{"compound": "detachment of C2H4 from surface-bound Ru(C2H4), with both C2H4 and Ru staying adsorbed, on Ru(10-11)", "method": "harmonic transition-state theory on rev-vdW-DF2", "remark": "this method missed its lab check on barriers; DFT didn't follow the whole path", "log10 of the rate constant of the forward reaction in s⁻¹ at 200 °C": 8.7, "log10 of the rate constant of the forward reaction in s⁻¹ at 300 °C": 9.3, "log10 of the rate constant of the forward reaction in s⁻¹ at 400 °C": 9.7, "log10 of the reverse rate constant in s⁻¹ at 300 °C, per site at unit coverages": 8.7}
{"compound": "gas-phase reaction SiH2F2 → SiHF2 + H", "method": "ωB97M(2)//PBE0-D3(BJ)", "bond dissociation enthalpy, ΔH_298 [kJ mol⁻¹]": 403.5}
{"compound": "reaction TiCp(NH)Cl2* → TiCpNCl2* + H* on N/Ti-terminated TiN(100)", "method": "RPBE//rev-vdW-DF2", "remark": "this method puts whole depositions too far uphill", "reaction energy E_rxn, non-interacting separate adsorbates [eV]": 0.49}
{"compound": "fluorosilicate glass (SiOF) with 7% F (modelled as Si36F8O68)", "system": "one Kr atom, at one cell's lowest site, centred 3.19 Å from the nearest atom of the undisturbed glass, closest contact Kr to O 3.27 Å", "method": "PBE0-D3(BJ) on r²SCAN+rVV10 geometries", "remark": "not checked against measurements; the glass is a bond-switching model", "E(host + dissolved gas) − E(host) − E(free gas) [eV]": -0.26}
{"compound": "low-density a-InGaZnO4 model with ρ = 5.53 g·cm⁻³", "system": "O atom (bonded to 3 In and 1 Zn; 3.61 Å from the defect) at interstitial H (charge -1; as a hydroxyl; nearest metals Zn at 2.4 Å, Ga at 2.5 Å, In at 2.5 Å, In at 2.8 Å and Ga at 3.2 Å)", "method": "r²SCAN", "remark": "such values missed their lab check; a learned potential made the glass; metals trap two of the electrons, and in HSE06 such forms are almost never as stable as charge +1; includes a lasting rearrangement of the glass", "oxygen-17 quadrupolar coupling C_Q [MHz]": 2.08, "η (EFG)": 0.21}
{"compound": "the aqueous conversion of [Fe(C4H5NO4)(H2O)3]⁺ (octahedral, sextet, ligand bound by 1 amine N and 2 carboxyl O) to [Fe(C4H5NO4)(H2O)4]⁺ (capped trigonal prismatic, sextet, ligand bound by 1 amine N and 2 carboxyl O)", "system": "balanced by liquid water; ligand, in any protonation state: iminodiacetate", "method": "LC-ωPBE-D3(BJ)/SMD//B3LYP-D4 with no outer waters", "remark": "not checked against measurements", "standard Gibbs free energy change at 25 °C [kJ mol⁻¹]": 31.5}
{"compound": "first transition state in the aqueous cleavage of the Hf-O bond of Hf(OH)3-OSi(OH)3 (a cluster model of a silicate of Hf) by HCl", "system": "3 further explicit waters, etchant at 1 mol/L, its parts already together, a path on which the metal first binds the new group; at this point: Hf-Cl forms", "method": "B3LYP-D4/C-PCM", "r(Hf–O_leaving) [angstrom]": 2.011, "magnitude of the imaginary frequency ν‡ [cm-1]": 80, "length of the forming Hf–Cl bond [angstrom]": 3.450, "angle between the forming bond and the leaving-group bond [°]": 74}
{"compound": "hydroxylated monoclinic ZrO2(-111) with 4.5 bridging OH nm⁻²", "system": "reaction C4H9S* + H2 → BuSH + H* at a full inhibitor layer of butanethiol (bound by BuSH + OH* → C4H9S* + H2O; 3.0 per nm²), supercell area of 1.33 nm²", "method": "ωB97M-V//r²SCAN+rVV10", "remark": "r2SCAN+rVV10 missed its lab check on layers' densities and losses; the reference surface relaxed to a lower form; the surface rearranged as it relaxed", "E(adsorbed products) − E(separated reactants) [eV]": 0.63, "ΔE_rxn (separated reactants → separated products) [eV]": 1.92, "desorption energy E_des of the gas-phase product [eV]": 1.29}
{"compound": "gaseous MoF5Cl", "system": "name: chloropentafluoromolybdenum", "method": "ωB97X-D3(BJ)", "ZPE [eV]": 0.371, "lowest harmonic wavenumber ν̃_min [cm-1]": 102, "maximum harmonic wavenumber ν̃_max [cm-1]": 752}
{"compound": "2nd Si-N scission intermediate (Si nitride model cluster: SiF3-NHSiH3, etching species: H2PO4⁻, solvent: water)", "system": "3 further explicit waters, etchant at 1 mol/L, associative path; at this point: adduct", "method": "ωB97M-V/SMD//B3LYP-D4", "Wiberg bond index (WBI) for the Si-N bond to the departing group": 0.46, "IAO atomic charge at the Si centre [e]": 2.01, "IAO charge on the leaving N [e]": -0.96, "Wiberg index of the Si–O bond just formed": 0.67}
{"compound": "diffusion of the pair of substitutional S and a vacancy on Rh sites along the Σ3 (111)[1-10] symmetric tilt grain boundary in CsCl-type RhAl", "method": "PBEsol", "remark": "not checked against measurements", "point-defect segregation energy from bulk RhAl (negative if exothermic) [eV]": -2.06}
{"compound": "β-gallium oxide", "system": "substitutional F impurity at the O site paired with a substitutional Li impurity at the Ga site (FO–LiGa), charge-state-specific ground-state geometry", "method": "HSE06", "remark": "not checked against measurements", "change in charged-state formation energy at E_F = VBM, q = -1, hydrostatic ΔV/V = -1.5% [meV]": 5, "change in charged-state formation energy at E_F = VBM, q = -1, hydrostatic ΔV/V = +1.5% [meV]": -14, "strain-induced shift in formation energy under -2% in-plane biaxial strain on (001), q = -1, E_F = E_VBM [meV]": -16, "strain-induced shift in formation energy under +2% in-plane biaxial strain on (001), q = -1, E_F = E_VBM [meV]": -136, "change in defect formation energy at -1% strain under uniaxial stress along [100], charge state -1, Fermi level at the VBM [meV]": -2, "change in defect formation energy at +1% strain under uniaxial stress along [100], charge state -1, Fermi level at the VBM [meV]": -2}
{"compound": "CH3Cl adsorbed on Si-terminated C49-TiSi2(021) (axes a < c < b)", "method": "detailed balance with unit sticking on rev-vdW-DF2", "remark": "this method missed its lab check on binding energies", "log10(k_des/s⁻¹) at 200 °C": 11.7, "log10(k_des/s⁻¹) at 300 °C": 12.0, "log10(k_des/s⁻¹) at 400 °C": 12.2}
{"compound": "amorphous Zr2Al2O7", "system": "reaction Al-O + NH3 → Al-NH2 + H-O of one molecule with one Al-O bond, at one 1.79 Å bond picked for a low product, with the attacked Al bonded to 4 O, and the leaving O to 2 Al and 1 Zr at angles of 112° and 135° to the bond", "method": "r²SCAN+rVV10", "remark": "a learned potential made the glass; other bonds change too; the attacked bond doesn't fully break", "ZPE(products) − ZPE(free reactant molecule) − ZPE(empty glass) [eV]": 0.17}
{"compound": "Bi on S's site in free-standing monolayer 2H-MoS2", "method": "HSE06", "remark": "such sites, shapes and spins missed their lab check", "net spin polarization N_↑ − N_↓ in the +1 charge state [μ_B]": 2, "nearest-neighbour Bi–Mo distance in charge state +1 [angstrom]": 2.92, "Bader charge of the Bi atom in charge state +1 [e]": 0.55, "net spin polarization N_↑ − N_↓ in the 0 charge state [μ_B]": 1, "nearest-neighbour Bi–Mo distance in charge state 0 [angstrom]": 2.84, "Bader charge of the Bi atom in charge state 0 [e]": 0.40}
{"compound": "a-SiO2 with 4.1 surface OH sites per nm²", "system": "band of the rock of CH3 bonded to Si (mixed with the antisymmetric Si-C stretch of CH3 bonded to Si; the 3rd highest in wavenumber of 3 such; one mode per cell) at the reacting site before the step O-H* + O-SiMe2(NMe2)* → (O)2SiMe2* + HNMe2 (earlier: SiMe2(NMe2)2 binds at O-H and loses NMe2 as HNMe2), simulation cell of 1.5 nm²", "method": "PBEsol", "remark": "not checked against measurements; one small patch, and a learned potential made the glass; rough, from few k-points", "integrated IR absorption intensity per cell, summed over both in-plane polarisations [km/mol]": 0.2}